DFT results

Within DFT-r2SCAN, CrRh2Ge (No. 225) is found to have a σ_abs/V for a small spherical nanoparticle in water at λ = 400–700 nm of 11 μm²/μm³ and a σ_abs/V for a small spherical nanoparticle in water at λ = 700–1350 nm of 6.0 μm²/μm³.